Calculated properties

Crystal; Symmetry; Case; Theory; Remark; Result
TaReS₄; Pm, #6; free-standing 2D crystal, 3 monolayers; PBE+D3(BJ); doubtful; E_vac − E_VBM 5.24 eV
Ta2NbC3; Immm; (001) surface, 14.3 Å film; PET-OMat-S (machine-learned potential); -; surface energy per unit area 2.91 J m-2